transition-state theory on rev-vdW-DF2//r2SCAN+rVV10 predicts that the reaction HfCp(NMe2)3 → C11H22HfN3* + H* (by C-H scission; HfCp(NMe2)3 = (cyclopentadienyl)tris(dimethylamido)hafnium) at a full inhibitor layer of butanethiol (bound by BuSH → C4H9S* + ½ H2; 6.1 per nm²), less one molecule per cell, on clean (111) surface of copper (1.48 nm² cell, gas at 10 Pa) (remark: not checked against measurements; a product has no bond to the surface, and might desorb; a surface atom is drawn up, over an unknown barrier; an unconfirmed saddle; with estimated vibrations) has a lg(k$_{rev}$/s⁻¹), T = 250 °C of 12.1.
transition-state theory on optB88-vdW//r2SCAN+rVV10 predicts that the reaction N-H* + MoCl5 → N-MoCl4* + HCl on α-cristobalite SiO2(101) with 4.9 NH2 per nm² (1.63 nm² cell, gas at 10 Pa) (remark: r2SCAN+rVV10 missed its lab check on sticking probabilities; the adsorbed by-product has given its proton to another atom; the slab has a lower form; the surface is metastable, as it has a lower form) has a lg(k$_{rev}$/s⁻¹), T = 250 °C of 10.4.
transition-state theory on HSE06-D3(BJ)//r2SCAN+rVV10 predicts that the reaction O-H* + Mo(NMe2)4 → O-Mo(NMe2)3* + HNMe2 (Mo(NMe2)4 = tetrakis(dimethylamido)molybdenum) at a full inhibitor layer of bis(dimethylamino)dimethylsilane (bound by SiMe2(NMe2)2 + H* → SiC4H12N* + C2H7N; 1.8 per nm²) on amorphous Al$_{2}$O$_{3}$ with 7.2 OH/nm² (1.11 nm² cell, gas at 10 Pa) (remark: not checked against measurements; from a constrained structure, not a true saddle; its electronic state is in doubt; one patch of a glass that a learned potential made; the slab has a lower form; with estimated vibrations) has a lg(k$_{rev}$/s⁻¹), T = 250 °C of 12.3.
transition-state theory on optB88-vdW//r2SCAN+rVV10 predicts that the reaction Hf(NMe2)4 → C8H23HfN4* + H* (by C-H scission; Hf(NMe2)4 = tetrakis(dimethylamido)hafnium) at a full inhibitor layer of chlorotrimethylsilane (bound by SiMe3Cl → SiC3H9* + Cl*; 2.0 per nm²) on clean (110) surface of tungsten (1.48 nm² cell, gas at 10 Pa) (remark: not checked against measurements; a product has no bond to the surface, and might desorb; the inhibitors move aside, over an unknown barrier; with estimated vibrations) has a lg(k$_{rev}$/s⁻¹), T = 250 °C of 9.8.
transition-state theory on r2SCAN+rVV10 gives the reaction HfI4 → HfI3* + I* at a full inhibitor layer of trimethoxy(propyl)silane (bound by Si(nPr)(OMe)3 → SiC6H15O3* + ½ H2; 1.9 per nm²) on clean (0001) surface of ruthenium (1.57 nm² cell, gas at 10 Pa) (remark: not checked against measurements; from a constrained structure, not a true saddle; other bonds change too; the inhibitors move aside, over an unknown barrier; the top may be a constrained point on the way into the layer; with estimated vibrations) a lg(k$_{rev}$/s⁻¹), T = 250 °C of -8.9.
transition-state theory on r2SCAN+rVV10 predicts that the reaction Mo(C6H6)2 → C12H11Mo* + H* (by C-H scission, on the surface's metal atoms) at a full inhibitor layer of bis(dimethylamino)dimethylsilane (bound by SiMe2(NMe2)2 → SiC4H12N* + C2H6N*; 1.1 per nm²) on TiN (100), bare (1.78 nm² cell, gas at 10 Pa) (remark: not checked against measurements; from a constrained structure, not a true saddle; with estimated vibrations) has a lg(k$_{rev}$/s⁻¹), T = 250 °C of 10.8.
transition-state theory on ωB97M-V//r2SCAN+rVV10 predicts that the reaction Mo(NMe2)3* + H2 → MoH(NMe2)2* + HNMe2 on amorphous Si3N4 with 4.3 NH2 and 4.3 NH per nm², carrying the product of N-H* + Mo(NMe2)4 → N-Mo(NMe2)3* + HNMe2 (1.16 nm² cell, gas at 10 Pa) (remark: not checked against measurements; a structure isn't fully relaxed; its edge-sharing tetrahedra may be unusually reactive; one patch of a glass that a learned potential made; the reference surface relaxed to a lower form; the slab has a lower form) has a lg(k$_{rev}$/s⁻¹), T = 250 °C of 7.6 and a base-10 logarithm of the product desorption rate constant in s⁻¹ at 250 °C of 12.9.
transition-state theory on HSE06-D3(BJ)//r2SCAN+rVV10 predicts that the reaction O-H* + Hf(NEtMe)4 → O-Hf(NEtMe)3* + HNEtMe (Hf(NEtMe)4 = tetrakis(ethylmethylamido)hafnium) on model of the native oxide film on cobalt, wurtzite CoO(0001) with bridging OH at a surface density of 5.7 nm⁻² (1.40 nm² cell, gas at 10 Pa) (remark: r2SCAN+rVV10 missed its lab check on sticking probabilities) has a lg(k$_{rev}$/s⁻¹), T = 250 °C of 4.8 and a log10 of the probability of reaction per gas-surface collision at 250 °C of 0.0.